First-principles data

LaScIn2O6 (R-3), +1.6% uniaxial strain along [11-20]; PBEsol0; calculated smallest valence-to-conduction band gap at the same k-point 5.078 eV
O$_{4}$Sn$_{2}$Ti (#135); CHGNet 0.3.0 (machine-learned potential); lowest optical-branch frequency at the BZ center (negative for an imaginary mode) 44.47 cm⁻¹
GaSe$_{3}$Sn (#162), ε$_{biax}$ = +1.5% in the (0001) plane, all other strains zero; rVV10 (remark: without LO-TO splitting); top zone-centre optical mode 208 cm⁻¹
Al$_{6}$Cu$_{2}$Pt$_{3}$Rh (#107), +2% (001) biaxial strain; r2SCAN; lattice parameter along the a axis 4.421 angstrom; length of lattice vector c 17.19 angstrom; mass density 9.655 g/cm3; nearest-neighbor distance averaged over all atoms 2.614 angstrom; minimum first-shell distance around Rh 2.619 angstrom; longest Rh–neighbour distance in the first coordination sphere 3.126 angstrom
IrLiPbZr (#216); HSE06; single-crystal elastic constant C44 91.12 GPa; ν$_{H}$ 0.295; aggregate compressional wave velocity V$_{P}$ 4.459 km/s; polycrystalline transverse sound velocity 2.406 km/s; elastic Debye temperature θ$_{D}$ 309.3 K
ZnTlAlSe3Te (P1), -1% biaxial strain in the (001) plane; HSE06; calculated E$_{gap}$ 1.3 eV
CuGaNi$_{2}$ (#119), same cell size and shape as Ni$_{2}$CuAl; PBEsol; magnetic moment per atom 0.0 Bohr magnetons per atom
LaBiO2Te (I4mm); r2SCAN (remark: without LO-TO splitting); top zone-centre optical mode 408 cm⁻¹